C at the Σ3 (112)[1-10] symmetric tilt grain boundary in fcc Ir (interstitial, 1.38 solute atoms per nm²) was studied in r2SCAN meta-GGA, where its nearest-neighbour C–Ir spacing (minimum) equals 2.03 Å, its Bader charge q_B of the C impurity equals -0.57 e and its solute-induced expansion normal to the boundary (relative to the clean boundary) equals 0.04 Å.